Simulation summary

cubic K2NaIrH6 (space group Fm-3m, no. 225), +1.6% biaxial strain in the (110) plane, other dimensions held; DFT (LDA); computed band gap 2.3 eV
trigonal Ga2Al2N3P (space group P3m1, no. 156); PET-OMat-S (machine-learned potential); volume 13 Å³ per atom